pristine Co(0001), ordered monolayer of the phosphonic acid C4H11O3P (R-PO(OH)2 → RPO3* + H2, R = butyl), 4.76 molecules/nm², 1 per cell by optB88-vdW on rev-vdW-DF2 geometries (remark: this kind of calculation missed its lab check; such changes were mostly too negative; noisy by about 0.05 eV) → change in work function on coating -1.77 eV
bare rutile TiO2(110), ordered monolayer of the phosphonic acid C12H27O3P (R-PO(OH)2 → RPO3H* + H*, R = dodecyl, H* on a surface anion), 2.61 molecules per nm², 1 per cell by r2SCAN+rVV10 on rev-vdW-DF2 geometries (remark: this kind of calculation missed its lab check; sensitive to the slab's thickness; such changes were mostly too negative) → change in work function on coating (the step in the vacuum level, with no band bending) -1.17 eV
bare Cu(111), ordered monolayer of the carboxylic acid C13H10O2 (R-COOH → RCOO* + ½ H2, R = biphenyl-4-yl), 3.64 molecules per nm², 1 per cell by r2SCAN+rVV10 on rev-vdW-DF2 geometries (remark: this kind of calculation missed its lab check; such changes were mostly too negative) → change in work function on coating -1.28 eV
pristine Ru(0001), ordered monolayer of the thiol C11H22S (R-SH → RS* + ½ H2, R = undec-10-enyl), 3.97 molecules/nm², 1 per cell by rev-vdW-DF2 (remark: this kind of calculation missed its lab check; such changes were mostly too negative) → change in work function on coating -2.04 eV
bare monoclinic HfO2(-111), ordered monolayer of the sulfonic acid C12H26O3S (R-SO3H → RSO3* + H*, R = dodecyl, H* on a surface anion), 2.29 molecules per nm², 1 per cell by rev-vdW-DF2 (remark: this kind of calculation missed its lab check; such changes were mostly too negative) → change in work function on coating (the step in the vacuum level, with no band bending) -1.32 eV
bare (001)-oriented monoclinic WO₃ surface, ordered monolayer of the alcohol C18H38O (R-OH → RO* + H*, R = octadecyl, H* on a surface anion), 3.69 molecules/nm², 2 per cell by r2SCAN+rVV10 on rev-vdW-DF2 geometries (remark: this kind of calculation missed its lab check; such changes were mostly too negative; protons moved, so the layer isn't quite the equation's product) → change in work function on coating (the step in the vacuum level, with no band bending) -1.81 eV
α-Al₂O₃ (surface orientation (0001), no adsorbates), ordered monolayer of the carboxylic acid C13H10O2 (R-COOH → RCOO* + H*, R = biphenyl-4-yl, H* on a surface anion), 2.56 molecules/nm², 1 per cell by rev-vdW-DF2 (remark: this kind of calculation missed its lab check; such changes were mostly too negative) → change in work function on coating (the step in the vacuum level, with no band bending) -1.43 eV
bare Mo(110), ordered monolayer of the carboxylic acid C13H23F3O2 (R-COOH → RCOO* + ½ H2, R = 12,12,12-trifluorododecyl), 3.58 molecules per nm², 1 per cell by r2SCAN+rVV10 on rev-vdW-DF2 geometries (remark: this kind of calculation missed its lab check; such changes were mostly too negative; a carboxylate has bent over, and binds through its carbon too) → change in work function on coating -0.05 eV
uncoated Cu₂O(111) substrate, ordered monolayer of the thiol C11H24OS (R-SH → RS* + H*, R = 11-hydroxyundecyl, H* on a surface anion), 4.84 molecules/nm², 3 per cell by optB88-vdW on rev-vdW-DF2 geometries (remark: this kind of calculation missed its lab check; such changes were mostly too negative; a non-stoichiometric surface may be more stable; the molecules pull a cation off the surface, and may etch it) → change in work function on coating (the step in the vacuum level, with no band bending) -0.59 eV
Si(111):H (1 H per topmost Si), ordered monolayer of the alkene C10H20 (Si-H* + R-CH=CH2 → Si-CH2CH2R*, R = octyl), 3.91 molecules/nm², 2 per cell by rev-vdW-DF2 (remark: this kind of calculation missed its lab check; such changes were mostly too negative) → change in work function on coating (the step in the vacuum level, with no band bending) -0.74 eV
pristine W(110), ordered monolayer of the alkyne C8H6 (R-C≡CH → RCC* + ½ H2, R = phenyl), 4.04 molecules/nm², 2 per cell by optB88-vdW on rev-vdW-DF2 geometries (remark: this kind of calculation missed its lab check; such changes were mostly too negative; noisy by about 0.05 eV) → change in work function on coating -1.00 eV
2×1 reconstruction of Ge(100) with one H at each end of every dimer, ordered monolayer of the alkyne C6H10 (Ge-H* + R-C≡CH → Ge-CH=CHR*, R = butyl), 3.13 molecules/nm², 1 per cell by rev-vdW-DF2 (remark: this kind of calculation missed its lab check; such changes were mostly too negative) → change in work function on coating (the step in the vacuum level, with no band bending) -0.80 eV
uncoated TiN(100) substrate, ordered monolayer of the carboxylic acid C13H10O2 (R-COOH → RCOO* + ½ H2, R = biphenyl-4-yl), 3.74 molecules/nm², 1 per cell by BEEF-vdW on rev-vdW-DF2 geometries (remark: this kind of calculation missed its lab check; such changes were mostly too negative) → change in work function on coating -0.03 eV
pristine Au(111), ordered monolayer of the phosphonic acid C8H19O3P (R-PO(OH)2 → RPO3* + H2, R = octyl), 4.58 molecules/nm², 1 per cell by rev-vdW-DF2 (remark: this kind of calculation missed its lab check; such changes were mostly too negative; without the herringbone reconstruction) → change in work function on coating -0.05 eV